Simulation summary

Crystal  Space group  System  Method  Remark  Result  experimental value
Cu2Al3  P-3m1  +2% uniaxial strain along [11-20], other dimensions held  TM  -  calculated band-gap energy 0.0 eV  -
triclinic Al2SeSCl2  P-1  -  revTPSS  -  calculated band-gap energy 3.9 eV  -
orthorhombic MgMnPt2  Pmmm  +2.25% uniaxial deformation along [110]  HSE  doubtful  strain energy per atom 3.602 meV atom⁻¹  -
monoclinic GaAlNP  Cc  -  GGA-PBEsol  -  static ε_r 12  -
Li2CdSn  F-43m  -  PET-MAD-S 1.6 (machine-learned potential)  without LO-TO splitting  highest-frequency Γ mode without LO–TO splitting 289 cm-1  -
tetragonal Be2SSe  P-4m2  at 8 GPa  r²SCAN  -  cell volume per atom 15 A^3/atom  -
orthorhombic AuCu  Pmmn  -  AM05  doubtful: it relaxed to a cell whose proportions differ from the given one's by over 8%  D(E) averaged from about 0.2 eV below to about 0.2 eV above E_F 0.267 states/eV per atom; mean carrier speed at the Fermi energy 9.907 10⁵ m/s  -
hexagonal Ti2Se  P63/mmc  under biaxial strain of -3.6% in the (0001) plane, other dimensions fixed  r²SCAN  -  D(E) averaged from about 0.2 eV below to about 0.2 eV above E_F 0.509 states/eV per atom; strain energy per atom 38.43 meV atom⁻¹; average in-plane normal stress (+ tensile, − compressive) -10.63 GPa  -
tetragonal HfGeO4  I-4m2  -  GGA-PBEsol  -  single-crystal elastic constant C33 262.7 GPa; single-crystal elastic constant C44 45.22 GPa; polycrystalline Poisson's ratio ν (Hill average) 0.354; speed of sound (longitudinal, polycrystalline) 6.120 km/s; polycrystalline shear wave velocity 2.909 km/s; θ_D from the mean sound velocity 423.1 K  -
Sn3TeSe5  R3  +1.5% biaxial strain in the (0001) plane  r2SCAN+rVV10  without LO-TO splitting  highest-frequency Γ mode without LO–TO splitting 233 cm-1  -
monoclinic GaAlB2P4  Pm  -  HSE  -  a 6.091 Å; lattice parameter b 3.521 Å; c lattice constant 6.253 Å; crystallographic density D_x 3.171 g cm⁻³; average nearest-neighbor distance ⟨d_NN⟩ 2.076 Å; lattice angle β of the conventional cell 108.9 deg  -
tetragonal Sr4Cu2N  I4/mmm  -  HISS  -  D(E) averaged from about 0.2 eV below to about 0.2 eV above E_F 0.409 states/eV per atom  -
tetragonal MoRu3Al2  P4/mmm  at the lattice parameters of MoRu3Si2  HSE  -  calculated band-gap energy 0.0 eV  -
orthorhombic TeO2  Fdd2  at 10 GPa  HSE  doubtful: two programs disagree under PBEsol  lattice parameter b 10.22 Å  -
rhombohedral Pb3SnO6  R-3  at 1.5 GPa  GGA-PBEsol  without LO-TO splitting  highest-frequency Γ mode without LO–TO splitting 651 cm-1  -
trigonal HfV3Si2C6  P3m1  -  r²SCAN  -  min. optical phonon freq. at Γ (imag. as negative) 48.01 cm-1  -
CaMgAsI  R-3m  on the lattice of CaMgSbI  rVV10  without LO-TO splitting  highest-frequency Γ mode without LO–TO splitting 268 cm-1  -
trigonal SnSiC  P-3m1  -3% uniaxial deformation along [1-100]  r²SCAN  -  calculated band-gap energy 0.0 eV  -
MgRu2Ge2  I4/mmm  -  N12  -  bulk modulus B_0 144 GPa  -
orthorhombic Ti2NbMoSi4  Pmm2  -  GGA-PBEsol  -  D(E) averaged from about 0.2 eV below to about 0.2 eV above E_F 0.535 states/eV per atom  -
rhombohedral Ge5Si3  R3m  +2.4% uniaxial deformation along [11-20]  r²SCAN  -  min. optical phonon freq. at Γ (imag. as negative) 61.80 cm-1  -
trigonal ZrSnPt3Se10  P3m1  at 3 GPa  rVV10  without LO-TO splitting  highest-frequency Γ mode without LO–TO splitting 247 cm-1  -
wurtzite BeO  -  (10-10) biaxial strain, ε = +2%  HSE06+BSE  -  binding energy of the first direct exciton 0.635 eV; E_X (lowest bright state) 8.525 eV; real part of the complex refractive index at 589 nm with excitonic effects 1.794  unstrained BeO (wurtzite, P63mc): exciton binding energy = 175 meV, refractive index = 1.73 (at 589 nm, 293 K)
Ca3S2Se  P-3m1  -  GGA-PBEsol  -  directionally averaged long-wavelength refractive index 2.332; Δn (n_e − n_o) -0.006  -
Ag2SbAlTe4  I-4  -  PBEsol+D3(BJ)  -  cell volume per atom 32 A^3/atom  -
tetragonal Mg2LaNbO6  I4/m  -  GGA-PBEsol  -  CBM effective mass 0.33 m0  -
CoNi3Ga4Ge4  I-42m  -  GGA-PBEsol  -  bulk modulus B_0 121 GPa  -
orthorhombic Mg3Hf2ZrPd6  Immm  -  HISS  -  D(E) averaged from about 0.4 eV below to about 0.4 eV above E_F 0.465 states/eV per atom  -
cubic CdO  Pm-3n  -  r2SCANh  -  calculated band-gap energy 1.3 eV  CdO (Fm-3m): optical gap = 2.1 eV (mostly optical data, may exceed electronic gap)
rhombohedral Li2AgBiF6  R3  -  r²SCAN  doubtful  hole conductivity effective mass (directional harmonic mean) 6.302 m0  -
CaRhSn3  I4mm  -  GGA-PBEsol  -  room-temperature resistivity 35 μΩ cm  -
Mo2P3  P-6m2  +1.5% biaxial strain in the (0001) plane  PBEsol+DMFT  -  largest screened d-shell local moment in the paramagnetic phase 0.000 μB; max. instantaneous d moment 1.734 μB; mass enhancement factor 1.093  -